First-principles data

Compound; Functional; Remark; Result
pseudomorphic Au film on Rh(100); rev-vdW-DF2; the same calculation in r2SCAN+rVV10 missed its lab check on wetting; "incremental formation energy per atom of layer 1 vs. unstrained bulk metal (negative values indicate wetting) -0.49 eV; energy cost per atom of growing monolayer 2 from strain-free bulk metal 0.05 eV; energy cost per atom of growing monolayer 3 from strain-free bulk metal 0.08 eV; γ(1 ML/substrate) − γ(bare substrate), with μ_metal = E_bulk -1.07 J/m2; first-layer binding energy per atom with respect to isolated gas-phase atoms (positive if bound) 3.86 eV; energy per atom for the first ML to go subsurface, under the outermost substrate layer 1.04 eV"
pseudomorphic Zn film on Mg(0001); PBEsol; the same calculation in r2SCAN+rVV10 missed its lab check on wetting; "incremental formation energy per atom of layer 1 vs. unstrained bulk metal (negative values indicate wetting) 0.38 eV; energy cost per atom of growing monolayer 2 from strain-free bulk metal 0.16 eV; energy cost per atom of growing monolayer 3 from strain-free bulk metal 0.15 eV; γ(1 ML/substrate) − γ(bare substrate), with μ_metal = E_bulk 0.70 J/m2; first-layer binding energy per atom with respect to isolated gas-phase atoms (positive if bound) 1.20 eV; energy per atom for the first ML to go subsurface, under the outermost substrate layer -0.30 eV"
pseudomorphic Zn on Mo(100); RPBE; the same calculation in r2SCAN+rVV10 missed its lab check on wetting; "incremental formation energy per atom of layer 1 vs. unstrained bulk metal (negative values indicate wetting) -1.14 eV; energy cost per atom of growing monolayer 2 from strain-free bulk metal 0.09 eV; energy cost per atom of growing monolayer 3 from strain-free bulk metal 0.09 eV; γ(1 ML/substrate) − γ(bare substrate), with μ_metal = E_bulk -1.81 J/m2; first-layer binding energy per atom with respect to isolated gas-phase atoms (positive if bound) 1.88 eV; energy per atom for the first ML to go subsurface, under the outermost substrate layer 2.06 eV"
pseudomorphic Os film on V(110); r2SCAN+rVV10; "this method missed its lab check on wetting; the program warned about an electronic state; the slab's magnetism may be an artefact"; "incremental formation energy per atom of layer 1 vs. unstrained bulk metal (negative values indicate wetting) -0.19 eV; γ(1 ML/substrate) − γ(bare substrate), with μ_metal = E_bulk -0.48 J/m2; first-layer binding energy per atom with respect to isolated gas-phase atoms (positive if bound) 8.75 eV"
pseudomorphic V film on Ta(100); RPBE; the same calculation in r2SCAN+rVV10 missed its lab check on wetting; "incremental formation energy per atom of layer 1 vs. unstrained bulk metal (negative values indicate wetting) 0.01 eV; energy cost per atom of growing monolayer 2 from strain-free bulk metal 0.14 eV; energy cost per atom of growing monolayer 3 from strain-free bulk metal 0.13 eV; γ(1 ML/substrate) − γ(bare substrate), with μ_metal = E_bulk 0.01 J/m2; first-layer binding energy per atom with respect to isolated gas-phase atoms (positive if bound) 4.83 eV; energy per atom for the first ML to go subsurface, under the outermost substrate layer 0.04 eV"
pseudomorphic V film on Rh(111); rev-vdW-DF2; the same calculation in r2SCAN+rVV10 missed its lab check on wetting; "incremental formation energy per atom of layer 1 vs. unstrained bulk metal (negative values indicate wetting) -0.05 eV; energy cost per atom of growing monolayer 2 from strain-free bulk metal -0.16 eV; energy cost per atom of growing monolayer 3 from strain-free bulk metal 0.14 eV; γ(1 ML/substrate) − γ(bare substrate), with μ_metal = E_bulk -0.12 J/m2; energy per atom for the first ML to go subsurface, under the outermost substrate layer -1.11 eV"
pseudomorphic Pd on clean TiC(100); RPBE; "the same calculation in r2SCAN+rVV10 missed its lab check on wetting; this method wrongly makes the bulk metal magnetic"; "incremental formation energy per atom of layer 1 vs. unstrained bulk metal (negative values indicate wetting) 0.05 eV; energy cost per atom of growing monolayer 2 from strain-free bulk metal -0.03 eV; energy cost per atom of growing monolayer 3 from strain-free bulk metal 0.04 eV; γ(1 ML/substrate) − γ(bare substrate), with μ_metal = E_bulk 0.09 J/m2"
pseudomorphic Al on bare θ-TaN(0001), ending in Ta; rev-vdW-DF2; the same calculation in r2SCAN+rVV10 missed its lab check on wetting; "incremental formation energy per atom of layer 1 vs. unstrained bulk metal (negative values indicate wetting) -0.96 eV; energy cost per atom of growing monolayer 2 from strain-free bulk metal -0.15 eV; energy cost per atom of growing monolayer 3 from strain-free bulk metal -0.03 eV; γ(1 ML/substrate) − γ(bare substrate), with μ_metal = E_bulk -2.07 J/m2; first-layer binding energy per atom with respect to isolated gas-phase atoms (positive if bound) 4.31 eV"
pseudomorphic Ag film on Ti(0001); RPBE; "the same calculation in r2SCAN+rVV10 missed its lab check on wetting; the slab's magnetism may be an artefact"; "incremental formation energy per atom of layer 1 vs. unstrained bulk metal (negative values indicate wetting) -0.52 eV; energy cost per atom of growing monolayer 2 from strain-free bulk metal -0.04 eV; energy cost per atom of growing monolayer 3 from strain-free bulk metal 0.05 eV; γ(1 ML/substrate) − γ(bare substrate), with μ_metal = E_bulk -1.10 J/m2; first-layer binding energy per atom with respect to isolated gas-phase atoms (positive if bound) 2.54 eV; energy per atom for the first ML to go subsurface, under the outermost substrate layer 0.93 eV"
pseudomorphic Ni film on Au(100); r2SCAN+rVV10; this method missed its lab check on wetting; "incremental formation energy per atom of layer 1 vs. unstrained bulk metal (negative values indicate wetting) 0.94 eV; energy cost per atom of growing monolayer 2 from strain-free bulk metal 0.06 eV; energy cost per atom of growing monolayer 3 from strain-free bulk metal 0.10 eV; γ(1 ML/substrate) − γ(bare substrate), with μ_metal = E_bulk 1.79 J/m2; first-layer binding energy per atom with respect to isolated gas-phase atoms (positive if bound) 3.91 eV; energy per atom for the first ML to go subsurface, under the outermost substrate layer -0.74 eV"
pseudomorphic Ir on clean ZrN(100); rev-vdW-DF2; the same calculation in r2SCAN+rVV10 missed its lab check on wetting; "incremental formation energy per atom of layer 1 vs. unstrained bulk metal (negative values indicate wetting) 1.52 eV; γ(1 ML/substrate) − γ(bare substrate), with μ_metal = E_bulk 2.33 J/m2; first-layer binding energy per atom with respect to isolated gas-phase atoms (positive if bound) 6.19 eV"
pseudomorphic Ir film on Pt(100); PBEsol; the same calculation in r2SCAN+rVV10 missed its lab check on wetting; "incremental formation energy per atom of layer 1 vs. unstrained bulk metal (negative values indicate wetting) 0.71 eV; energy cost per atom of growing monolayer 2 from strain-free bulk metal -0.15 eV; energy cost per atom of growing monolayer 3 from strain-free bulk metal 0.04 eV; γ(1 ML/substrate) − γ(bare substrate), with μ_metal = E_bulk 1.49 J/m2; first-layer binding energy per atom with respect to isolated gas-phase atoms (positive if bound) 7.66 eV; energy per atom for the first ML to go subsurface, under the outermost substrate layer -0.61 eV"
pseudomorphic V on clean TiN(100); r2SCAN+rVV10; this method missed its lab check on wetting; "incremental formation energy per atom of layer 1 vs. unstrained bulk metal (negative values indicate wetting) 0.87 eV; energy cost per atom of growing monolayer 2 from strain-free bulk metal -0.28 eV; energy cost per atom of growing monolayer 3 from strain-free bulk metal -0.22 eV; γ(1 ML/substrate) − γ(bare substrate), with μ_metal = E_bulk 1.56 J/m2; first-layer binding energy per atom with respect to isolated gas-phase atoms (positive if bound) 4.04 eV"
pseudomorphic Ru on monolayer h-BN; rev-vdW-DF2; the same calculation in r2SCAN+rVV10 missed its lab check on wetting; "incremental formation energy per atom of layer 1 vs. unstrained bulk metal (negative values indicate wetting) 2.33 eV; energy cost per atom of growing monolayer 2 from strain-free bulk metal 0.12 eV; energy cost per atom of growing monolayer 3 from strain-free bulk metal 0.38 eV; γ(1 ML/substrate) − γ(bare substrate), with μ_metal = E_bulk 6.85 J/m2; first-layer binding energy per atom with respect to isolated gas-phase atoms (positive if bound) 4.83 eV"
pseudomorphic Fe film on Os(0001); PBEsol; the same calculation in r2SCAN+rVV10 missed its lab check on wetting; "incremental formation energy per atom of layer 1 vs. unstrained bulk metal (negative values indicate wetting) 0.12 eV; energy cost per atom of growing monolayer 2 from strain-free bulk metal 0.08 eV; energy cost per atom of growing monolayer 3 from strain-free bulk metal 0.28 eV; γ(1 ML/substrate) − γ(bare substrate), with μ_metal = E_bulk 0.29 J/m2; first-layer binding energy per atom with respect to isolated gas-phase atoms (positive if bound) 5.54 eV; energy per atom for the first ML to go subsurface, under the outermost substrate layer 0.17 eV"
pseudomorphic Ta film on Al(100); RPBE; the same calculation in r2SCAN+rVV10 missed its lab check on wetting; "incremental formation energy per atom of layer 1 vs. unstrained bulk metal (negative values indicate wetting) 0.73 eV; energy cost per atom of growing monolayer 2 from strain-free bulk metal 0.02 eV; energy cost per atom of growing monolayer 3 from strain-free bulk metal 0.12 eV; γ(1 ML/substrate) − γ(bare substrate), with μ_metal = E_bulk 1.41 J/m2; first-layer binding energy per atom with respect to isolated gas-phase atoms (positive if bound) 6.75 eV; energy per atom for the first ML to go subsurface, under the outermost substrate layer -0.92 eV"
pseudomorphic Mo/WC(0001) with a clean, W-terminated substrate; RPBE; the same calculation in r2SCAN+rVV10 missed its lab check on wetting; "incremental formation energy per atom of layer 1 vs. unstrained bulk metal (negative values indicate wetting) 0.41 eV; energy cost per atom of growing monolayer 2 from strain-free bulk metal 0.03 eV; energy cost per atom of growing monolayer 3 from strain-free bulk metal 0.32 eV; γ(1 ML/substrate) − γ(bare substrate), with μ_metal = E_bulk 0.90 J/m2; first-layer binding energy per atom with respect to isolated gas-phase atoms (positive if bound) 5.24 eV"
pseudomorphic Re film on V(100); rev-vdW-DF2; the same calculation in r2SCAN+rVV10 missed its lab check on wetting; "incremental formation energy per atom of layer 1 vs. unstrained bulk metal (negative values indicate wetting) 0.09 eV; energy cost per atom of growing monolayer 2 from strain-free bulk metal 0.06 eV; energy cost per atom of growing monolayer 3 from strain-free bulk metal 0.20 eV; γ(1 ML/substrate) − γ(bare substrate), with μ_metal = E_bulk 0.17 J/m2; first-layer binding energy per atom with respect to isolated gas-phase atoms (positive if bound) 7.99 eV; energy per atom for the first ML to go subsurface, under the outermost substrate layer -0.65 eV"
pseudomorphic Rh film on Zr(0001); RPBE; "the same calculation in r2SCAN+rVV10 missed its lab check on wetting; the slab's magnetism may be an artefact"; "incremental formation energy per atom of layer 1 vs. unstrained bulk metal (negative values indicate wetting) -0.84 eV; energy cost per atom of growing monolayer 2 from strain-free bulk metal 1.34 eV; energy cost per atom of growing monolayer 3 from strain-free bulk metal 0.40 eV; γ(1 ML/substrate) − γ(bare substrate), with μ_metal = E_bulk -1.47 J/m2; first-layer binding energy per atom with respect to isolated gas-phase atoms (positive if bound) 5.83 eV; energy per atom for the first ML to go subsurface, under the outermost substrate layer -0.08 eV"
coherent Cu/Co(110) film-substrate system with Cu strained to an fcc Co substrate; PBEsol; the same calculation in r2SCAN+rVV10 missed its lab check on wetting; "incremental formation energy per atom of layer 1 vs. unstrained bulk metal (negative values indicate wetting) -0.20 eV; energy cost per atom of growing monolayer 2 from strain-free bulk metal -0.04 eV; energy cost per atom of growing monolayer 3 from strain-free bulk metal -0.03 eV; γ(1 ML/substrate) − γ(bare substrate), with μ_metal = E_bulk -0.38 J/m2; first-layer binding energy per atom with respect to isolated gas-phase atoms (positive if bound) 4.28 eV"
pseudomorphic Ir film on Fe(100); r2SCAN+rVV10; this method missed its lab check on wetting; "incremental formation energy per atom of layer 1 vs. unstrained bulk metal (negative values indicate wetting) -0.01 eV; energy cost per atom of growing monolayer 2 from strain-free bulk metal 0.55 eV; energy cost per atom of growing monolayer 3 from strain-free bulk metal 0.02 eV; γ(1 ML/substrate) − γ(bare substrate), with μ_metal = E_bulk -0.02 J/m2; first-layer binding energy per atom with respect to isolated gas-phase atoms (positive if bound) 7.59 eV; energy per atom for the first ML to go subsurface, under the outermost substrate layer -0.24 eV"
pseudomorphic Au film on Zr(0001); PBEsol; the same calculation in r2SCAN+rVV10 missed its lab check on wetting; "incremental formation energy per atom of layer 1 vs. unstrained bulk metal (negative values indicate wetting) -0.83 eV; energy cost per atom of growing monolayer 2 from strain-free bulk metal 0.18 eV; energy cost per atom of growing monolayer 3 from strain-free bulk metal 0.24 eV; γ(1 ML/substrate) − γ(bare substrate), with μ_metal = E_bulk -1.51 J/m2; first-layer binding energy per atom with respect to isolated gas-phase atoms (positive if bound) 4.56 eV; energy per atom for the first ML to go subsurface, under the outermost substrate layer 0.39 eV"
pseudomorphic Ni film on Pt(100); r2SCAN+rVV10; this method missed its lab check on wetting; "incremental formation energy per atom of layer 1 vs. unstrained bulk metal (negative values indicate wetting) -0.02 eV; γ(1 ML/substrate) − γ(bare substrate), with μ_metal = E_bulk -0.04 J/m2; first-layer binding energy per atom with respect to isolated gas-phase atoms (positive if bound) 4.87 eV; energy per atom for the first ML to go subsurface, under the outermost substrate layer -0.44 eV"
pseudomorphic Al film on Zr(0001); rev-vdW-DF2; the same calculation in r2SCAN+rVV10 missed its lab check on wetting; "incremental formation energy per atom of layer 1 vs. unstrained bulk metal (negative values indicate wetting) -0.48 eV; energy cost per atom of growing monolayer 2 from strain-free bulk metal 0.04 eV; energy cost per atom of growing monolayer 3 from strain-free bulk metal 0.01 eV; γ(1 ML/substrate) − γ(bare substrate), with μ_metal = E_bulk -0.86 J/m2; first-layer binding energy per atom with respect to isolated gas-phase atoms (positive if bound) 3.82 eV; energy per atom for the first ML to go subsurface, under the outermost substrate layer 0.12 eV"
pseudomorphic Ag film on Ru(0001); rev-vdW-DF2; the same calculation in r2SCAN+rVV10 missed its lab check on wetting; "incremental formation energy per atom of layer 1 vs. unstrained bulk metal (negative values indicate wetting) -0.27 eV; energy cost per atom of growing monolayer 2 from strain-free bulk metal 0.06 eV; energy cost per atom of growing monolayer 3 from strain-free bulk metal 0.13 eV; γ(1 ML/substrate) − γ(bare substrate), with μ_metal = E_bulk -0.68 J/m2; first-layer binding energy per atom with respect to isolated gas-phase atoms (positive if bound) 3.04 eV; energy per atom for the first ML to go subsurface, under the outermost substrate layer 1.43 eV"
pseudomorphic Ta film on Ir(111); r2SCAN+rVV10; this method missed its lab check on wetting; "incremental formation energy per atom of layer 1 vs. unstrained bulk metal (negative values indicate wetting) -0.06 eV; energy cost per atom of growing monolayer 2 from strain-free bulk metal 0.22 eV; energy cost per atom of growing monolayer 3 from strain-free bulk metal 0.44 eV; γ(1 ML/substrate) − γ(bare substrate), with μ_metal = E_bulk -0.14 J/m2; first-layer binding energy per atom with respect to isolated gas-phase atoms (positive if bound) 8.36 eV; energy per atom for the first ML to go subsurface, under the outermost substrate layer -1.03 eV"
pseudomorphic Mo film on Nb(110); rev-vdW-DF2; the same calculation in r2SCAN+rVV10 missed its lab check on wetting; "incremental formation energy per atom of layer 1 vs. unstrained bulk metal (negative values indicate wetting) 0.27 eV; energy cost per atom of growing monolayer 2 from strain-free bulk metal 0.05 eV; energy cost per atom of growing monolayer 3 from strain-free bulk metal 0.08 eV; γ(1 ML/substrate) − γ(bare substrate), with μ_metal = E_bulk 0.57 J/m2; first-layer binding energy per atom with respect to isolated gas-phase atoms (positive if bound) 6.49 eV; energy per atom for the first ML to go subsurface, under the outermost substrate layer -0.33 eV"
pseudomorphic Nb on single-layer WSe₂; PBEsol; the same calculation in r2SCAN+rVV10 missed its lab check on wetting; "incremental formation energy per atom of layer 1 vs. unstrained bulk metal (negative values indicate wetting) 2.55 eV; energy cost per atom of growing monolayer 2 from strain-free bulk metal -0.17 eV; energy cost per atom of growing monolayer 3 from strain-free bulk metal 0.25 eV; γ(1 ML/substrate) − γ(bare substrate), with μ_metal = E_bulk 4.40 J/m2"
pseudomorphic W on Al(100); RPBE; the same calculation in r2SCAN+rVV10 missed its lab check on wetting; "incremental formation energy per atom of layer 1 vs. unstrained bulk metal (negative values indicate wetting) 1.45 eV; energy cost per atom of growing monolayer 2 from strain-free bulk metal 0.54 eV; energy cost per atom of growing monolayer 3 from strain-free bulk metal 0.47 eV; γ(1 ML/substrate) − γ(bare substrate), with μ_metal = E_bulk 2.82 J/m2; first-layer binding energy per atom with respect to isolated gas-phase atoms (positive if bound) 6.20 eV; energy per atom for the first ML to go subsurface, under the outermost substrate layer -0.93 eV"
pseudomorphic V on Ni(111); RPBE; "the same calculation in r2SCAN+rVV10 missed its lab check on wetting; the program warned about an electronic state"; "incremental formation energy per atom of layer 1 vs. unstrained bulk metal (negative values indicate wetting) 0.39 eV; γ(1 ML/substrate) − γ(bare substrate), with μ_metal = E_bulk 1.14 J/m2; first-layer binding energy per atom with respect to isolated gas-phase atoms (positive if bound) 4.45 eV"
pseudomorphic Ir film on Nb(110); rev-vdW-DF2; the same calculation in r2SCAN+rVV10 missed its lab check on wetting; "incremental formation energy per atom of layer 1 vs. unstrained bulk metal (negative values indicate wetting) -0.28 eV; energy cost per atom of growing monolayer 2 from strain-free bulk metal 0.72 eV; energy cost per atom of growing monolayer 3 from strain-free bulk metal 0.33 eV; γ(1 ML/substrate) − γ(bare substrate), with μ_metal = E_bulk -0.59 J/m2; first-layer binding energy per atom with respect to isolated gas-phase atoms (positive if bound) 7.99 eV; energy per atom for the first ML to go subsurface, under the outermost substrate layer -0.05 eV"
pseudomorphic Cu film on W(110); rev-vdW-DF2; the same calculation in r2SCAN+rVV10 missed its lab check on wetting; "incremental formation energy per atom of layer 1 vs. unstrained bulk metal (negative values indicate wetting) -0.30 eV; energy cost per atom of growing monolayer 2 from strain-free bulk metal 0.07 eV; energy cost per atom of growing monolayer 3 from strain-free bulk metal 0.17 eV; γ(1 ML/substrate) − γ(bare substrate), with μ_metal = E_bulk -0.69 J/m2; first-layer binding energy per atom with respect to isolated gas-phase atoms (positive if bound) 3.90 eV; energy per atom for the first ML to go subsurface, under the outermost substrate layer 1.35 eV"